Simulation summary

## zinc-blende InP [F-43m], Si on In's site next to a vacancy of P, charge 0, Cs symmetry
r²SCAN results
⟨d(Si–P)⟩ (defect Si, 3 neighbors, 64-site cell, 1 k-point): 2.370 Å
net μ_spin: 0 Bohr magnetons